- underdense amorphous InGaZnO₄ of density 5.53 g/cm³, O atom (bonded to 1 In, 1 Ga and 1 Zn; 3.26 Å from the defect) at an O vacancy (charge +2; the missing O was bonded to 2 In and 2 Ga; nearest metals In at 2.3 Å, Ga at 2.5 Å, In at 2.6 Å, Ga at 3.0 Å and Ga at 3.3 Å): HSE06 on r²SCAN geometries (remark: such values missed their lab check; a learned potential made the glass) quadrupole coupling C_Q of ¹⁷O 5.62 MHz